* SrCa2PbTeSe3 (Pm): PET-OMAD-S (machine-learned potential) (remark: without LO-TO splitting) maximum zone-center phonon frequency (no LO-TO splitting) 213 cm^-1